DFT results

| crystal | symmetry | case | theory | remark | result |
|---|---|---|---|---|---|
| HfO₄Zr | Pc, No. 7 | Hᵢ–Si_Hf pair, ordered alloy, lowest-energy configuration for each charge state | DD-r²SCAN | not checked against measurements | charge-state +1 relaxation volume, Fermi level pinned to the valence band edge -1.6 Å³; relaxation volume in charge state +1 with the Fermi level at the conduction band minimum 0.5 Å³; gradient of formation energy against tensile biaxial strain, (001) plane, charge +1, p-type limit (EF at VBM) 11 meV/%; ∂E_form/∂ε for [100] uniaxial loading with free lateral relaxation, tensile strain positive, charge +1, Fermi energy at the VBM -107 meV/% |
| beta-N₄Si₃ | - | Zn_Si, ground-state configuration in each charge state | HSE06 | not checked against measurements | charge-state -1 relaxation volume, Fermi level pinned to the valence band edge 9.1 Å³; relaxation volume in charge state -1 with the Fermi level at the conduction band minimum 6.9 Å³ |
| polar orthorhombic HfO₂ | Pca2₁, No. 29 | Ti_Hf, ground-state configuration in each charge state | HSE06 | not checked against measurements | relaxation volume ΔV_rel of the 0 charge state -3.7 Å³; slope of the defect formation energy versus biaxial strain in the (001) plane (tensile positive) for charge state 0 69 meV/%; strain derivative of the defect formation energy under uniaxial tension along [100], charge state 0 3 meV/% |
| AlN | - | Hᵢ–Zr_Al pair, ground-state configuration in each charge state | DD-r²SCAN | not checked against measurements | charge-state -1 relaxation volume, Fermi level pinned to the valence band edge 13.4 Å³; relaxation volume in charge state -1 with the Fermi level at the conduction band minimum 6.4 Å³; gradient of formation energy against tensile biaxial strain, (001) plane, charge -1, p-type limit (EF at VBM) -444 meV/%; rate of change of the formation energy with uniaxial-stress tensile strain along [100], q = -1, Fermi energy at the valence band edge, lowest value over orientations -165 meV/%; upper limit over orientations of the formation energy vs. tensile strain slope, uniaxial stress along [100], charge -1, Fermi energy at the valence band edge -144 meV/% |
| C-type O₃Y₂ | - | Hᵢ, ground-state configuration in each charge state | r2SCAN | not checked against measurements | charge-state +1 relaxation volume, Fermi level pinned to the valence band edge 2.6 Å³; relaxation volume in charge state +1 with the Fermi level at the conduction band minimum 7.0 Å³; (dE_f/dε_∥)_min over orientations, (001) biaxial strain, tension positive, q = +1, EF = E_VBM -44 meV/%; maximum dE_f/dε over defect orientations for biaxial tensile strain in the (001) plane, q = +1, EF at the VBM 15 meV/%; rate of change of the formation energy with uniaxial-stress tensile strain along [110], q = +1, Fermi energy at the valence band edge, lowest value over orientations -29 meV/%; upper limit over orientations of the formation energy vs. tensile strain slope, uniaxial stress along [110], charge +1, Fermi energy at the valence band edge 17 meV/% |
| GaInO₄Zn | P2/m, No. 10 | V_In, ordered-cation model, ground-state structure for each q | HSE06 | not checked against measurements | charge-state -2 relaxation volume, Fermi level pinned to the valence band edge 1.9 Å³; relaxation volume in charge state -2 with the Fermi level at the conduction band minimum -5.5 Å³ |
| Rh | Fm3̄m, No. 225 | P–vacancy complex, P adjacent to 12 Rh | r2SCAN | rough, from a coarse k-mesh | defect relaxation volume -1.9 Å³ |
| AsGa | - | P_Ga, ground-state configuration in each charge state | HSE06 | - | charge-state +2 relaxation volume, Fermi level pinned to the valence band edge 0.7 Å³; relaxation volume in charge state +2 with the Fermi level at the conduction band minimum 38.2 Å³; gradient of formation energy against tensile biaxial strain, (001) plane, charge +2, p-type limit (EF at VBM) -3 meV/%; ∂E_form/∂ε for [110] uniaxial loading with free lateral relaxation, tensile strain positive, charge +2, Fermi energy at the VBM -2 meV/% |
| 4H-CSi | - | Hᵢ–As_Si pair, ground-state configuration in each charge state | r2SCAN | not checked against measurements | relaxation volume ΔV_rel of the 0 charge state 4.6 Å³; slope of the defect formation energy versus biaxial strain in the (001) plane (tensile positive) for charge state 0 -120 meV/%; dE_f/dε for uniaxial stress ∥ [100] (ε > 0 in tension, q = 0, min. over orientations) -54 meV/%; dE_f/dε for uniaxial stress ∥ [100] (ε > 0 in tension, q = 0, max. over orientations) -37 meV/% |
| β-Ga₂O₃ | - | V_O–F_O pair, ground-state configuration in each charge state | r2SCAN | not checked against measurements | charge-state +1 relaxation volume, Fermi level pinned to the valence band edge -2.2 Å³; relaxation volume in charge state +1 with the Fermi level at the conduction band minimum 5.0 Å³; gradient of formation energy against tensile biaxial strain, (001) plane, charge +1, p-type limit (EF at VBM) 96 meV/%; ∂E_form/∂ε for [100] uniaxial loading with free lateral relaxation, tensile strain positive, charge +1, Fermi energy at the VBM -29 meV/% |
| α-Al₂O₃ | R3̄c, No. 167 | Cd_Al, ground-state configuration in each charge state | HSE06 | not checked against measurements | charge-state -1 relaxation volume, Fermi level pinned to the valence band edge 12.4 Å³; relaxation volume in charge state -1 with the Fermi level at the conduction band minimum 4.1 Å³; gradient of formation energy against tensile biaxial strain, (001) plane, charge -1, p-type limit (EF at VBM) -449 meV/%; ∂E_form/∂ε for [100] uniaxial loading with free lateral relaxation, tensile strain positive, charge -1, Fermi energy at the VBM -157 meV/% |
| diamond (C) | - | V_C–Si_C pair, ground-state configuration in each charge state | DD-r²SCAN | - | relaxation volume ΔV_rel of the 0 charge state 3.4 Å³; slope of the defect formation energy versus biaxial strain in the (001) plane (tensile positive) for charge state 0 -176 meV/%; dE_f/dε for uniaxial stress ∥ [110] (ε > 0 in tension, q = 0, min. over orientations) -229 meV/%; dE_f/dε for uniaxial stress ∥ [110] (ε > 0 in tension, q = 0, max. over orientations) 55 meV/% |